Calculated properties

Q: What does hybrid DFT (HSE06) give for Si replacing Ge in Y8GaGe3Te4 (space group R-3m) (1 of 6 replaced)?
A: The substitution energy is 0.4 eV.

Task: estimate the optB88-vdW result for Hf replacing Zr in Zr2Ir3PtSi4 (space group C222) (1 of 6 replaced) (remark: doubtful: it includes the strain energy of another functional's geometry).
Answer: substitution energy 0.4 eV

Q: What does DFT (r2SCAN) give for Sn replacing Sb in a sheet of Cu2Sb2S5 (1 of 8 replaced) (remark: doubtful: the cells may differ in a second way, such as a distortion that only some of them made, so their differences needn't come from the stated change)?
A: The substitution energy is -0.6 eV.

Q: What does PBEsol+D3 give for As replacing S in BaAl2S2Se2 (space group Cccm) (1 of 8 replaced) (remark: doubtful: it includes the strain energy of another functional's geometry)?
A: The substitution energy is 3.1 eV.

Q: What does DFT (r2SCAN) give for Hg replacing Ga (site 1 of 2) in Ga3Al4As7 (space group I-4m2) (1 of 6 replaced)?
A: The substitution energy is 1.8 eV.

Task: estimate the DFT (r2SCAN) result for Mg substituting for In in InGa3P4 (space group Amm2) (1 in 4).
Answer: substitution energy 0.3 eV

Q: What does SG4 give for Ta replacing Cd in CdIn2O4 (space group I41/amd) (1 of 4 replaced)?
A: The substitution energy is -0.9 eV.

Task: estimate the MACE-MPA-0 (machine-learned potential) result for Li replacing Fe in L12 Fe3Ga (1 of 24 replaced).
Answer: substitution energy 0.1 eV

Q: What does AM05 give for In replacing Au (12-fold site) in MgAu5Al (space group P4/mmm) (1 of 20 replaced) (remark: doubtful: it includes the strain energy of another functional's geometry)?
A: The substitution energy is 0.2 eV.

Task: estimate the PET-OMat-S (machine-learned potential) result for Zn replacing Au (12-fold site) in CaAu6Ge2 (space group P4/mmm) (1 of 24 replaced).
Answer: substitution energy -0.3 eV

Task: estimate the SCAN+rVV10 result for Pb replacing Ag (site 2 of 2) in Ag2SbAlTe4 (space group I-4) (1 of 10 replaced) (remark: doubtful: it includes the strain energy of another functional's geometry).
Answer: substitution energy 0.8 eV

Task: estimate the TM result for As substituting for S (site 2 of 6) in AgP2BiS6 (space group P-1) (1 in 24) (remark: doubtful: it includes the strain energy of another functional's geometry).
Answer: substitution energy 1.6 eV

Q: What does DFT (r2SCAN) give for Cu substituting for Zn in Mg3Zn2 (space group C2/m) (1 in 12)?
A: The substitution energy is 0.0 eV.

Task: estimate the mBEEF result for Ge replacing Ti in Sn2TiO4 (space group P42/mbc) (1 of 4 replaced) (remark: doubtful: it includes the strain energy of another functional's geometry).
Answer: substitution energy 4.8 eV

Task: estimate the hybrid DFT (HSE06) result for Zn replacing Ga in Ga2Se5 (space group I4/m) (1 of 8 replaced) (remark: doubtful: it includes the strain energy of another functional's geometry).
Answer: substitution energy 1.3 eV

Q: What does DFT (r2SCAN) give for Sb substituting for Pt in CaPt2O4 (space group P42/mmc) (1 in 8) (remark: doubtful)?
A: The substitution energy is -2.2 eV.

Q: What does PET-OMAD-S (machine-learned potential) give for Sb replacing Ge (next to 2 C and 2 Ge) in Ge4SiC (space group I-4m2) (1 of 20 replaced) (remark: doubtful: the cell isn't fully relaxed)?
A: The substitution energy is 0.8 eV.

Task: estimate the BLYP result for O replacing N (site 1 of 2) in CaSiN2 (space group Pna21) (1 of 16 replaced) (remark: doubtful: it includes the strain energy of another functional's geometry).
Answer: substitution energy -0.5 eV

Task: estimate the WC result for Br replacing I (site 1 of 2) in KScTl2I6 (space group R3) (1 of 18 replaced) (remark: doubtful: it includes the strain energy of another functional's geometry).
Answer: substitution energy -0.5 eV

Task: estimate the hybrid DFT (HSE06) result for Si substituting for Ge (5-fold site) in LaNiGe3 (space group I4mm) (1 in 15).
Answer: substitution energy 0.0 eV

Q: What does PET-OMat-S (machine-learned potential) give for As replacing Si (site 5 of 8) in GeSi8C (space group Imm2) (1 of 40 replaced)?
A: The substitution energy is 0.2 eV.

Task: estimate the hybrid DFT (HSE06) result for Re substituting for Sc in rock-salt ScN (space group Fm-3m) (1 in 16).
Answer: substitution energy 4.7 eV

Q: What does DFT (PBEsol) give for As replacing Te (next to 2 Ba and 2 La) in BaLa2Te4 (space group Cmcm) (1 of 16 replaced)?
A: The substitution energy is 2.0 eV.

Q: What does DFT (PBEsol) give for Rh replacing Co in Mn3Co (space group P4/mmm) (1 of 8 replaced) (remark: doubtful)?
A: The substitution energy is 0.3 eV.

Task: estimate the SevenNet-l3i5+D3(BJ) (machine-learned potential) result for S replacing Se in Bi2O2Se (space group I4/mmm) (1 of 5 replaced).
Answer: substitution energy 0.0 eV

Q: What does PET-OMat-S (machine-learned potential) give for Bi substituting for Sb in Zr6PtSb2 (space group P31m) (1 in 12)?
A: The substitution energy is 1.0 eV.

Task: estimate the DFT (r2SCAN) result for Sn replacing In in YSc3In2N6 (space group P-3m1) (1 of 8 replaced).
Answer: substitution energy 0.8 eV

Q: What does hybrid DFT (HSE06) give for Zr replacing Ta in TaNi2Al5 (space group I4/mmm) (1 of 5 replaced) (remark: doubtful: it includes the strain energy of another functional's geometry)?
A: The substitution energy is -1.1 eV.

Task: estimate the DFT (PBEsol) result for Cd replacing Sb (4-fold site) in Ba2Cu4AsSb3 (space group C222) (1 of 9 replaced).
Answer: substitution energy 0.7 eV

Task: estimate the hybrid DFT (HSE06) result for Bi replacing Ti in NiCr2TiO6 (space group R3) (1 of 4 replaced).
Answer: substitution energy 8.2 eV

Q: What does r2SCAN+D3(BJ)+SOC give for Sb replacing P (site 1 of 2) in Al3PAs2 (space group Pm) (1 of 8 replaced)?
A: The substitution energy is 1.3 eV.

Task: estimate the r2SCAN+SOC result for Au replacing Ag in Sr7Ag3 (space group P63mc) (1 of 12 replaced) (remark: doubtful: it includes the strain energy of another functional's geometry).
Answer: substitution energy -1.2 eV